r2SCAN gives HfNi4Si2 (P42/mnm) a nearest-neighbour bond length d(Ni–Si) of 2.28 Å and a nearest-neighbour bond length d(Hf–Si) of 2.74 Å.
r2SCAN gives Co<sub>3</sub>Ir<sub>3</sub>W<sub>2</sub> (No. 6) a nearest-neighbour bond length d(W–Ir) of 2.58 Å, a first-neighbor distance r(Co–Co) of 2.59 Å and a nearest-neighbour bond length d(Co–Ir) of 2.59 Å.
r2SCAN gives Ag2TaNbO6 (P4/mmm) a nearest-neighbour bond length d(Nb–O) of 1.98 Å, a nearest-neighbour bond length d(Ta–O) of 1.98 Å and a nearest-neighbour bond length d(Ag–O) of 2.79 Å.
r2SCAN gives AuBaGa (No. 194) a nearest-neighbour bond length d(Au–Ga) of 2.63 Å and a nearest-neighbour bond length d(Ba–Au) of 3.55 Å.
r2SCAN gives InSrZn (No. 187) a nearest-neighbour bond length d(Zn–In) of 2.78 Å and a nearest-neighbour bond length d(Sr–Zn) of 3.45 Å.
r2SCAN gives CuGaTi<sub>2</sub> (No. 123) a nearest-neighbour bond length d(Ti–Cu) of 2.69 Å and a first-neighbor distance r(Ga–Ga) of 2.79 Å.
r2SCAN gives half-Heusler CoGeV a nearest-neighbour bond length d(Co–Ge) of 2.37 Å and a nearest-neighbour bond length d(V–Co) of 2.37 Å.
r2SCAN gives ordered CaMg<sub>2.5</sub>Zn<sub>2.5</sub> (No. 47) a first-neighbor distance r(Zn–Zn) of 2.74 Å, a nearest-neighbour bond length d(Mg–Zn) of 2.76 Å, a first-neighbor distance r(Mg–Mg) of 2.89 Å and a nearest-neighbour bond length d(Ca–Mg) of 3.17 Å.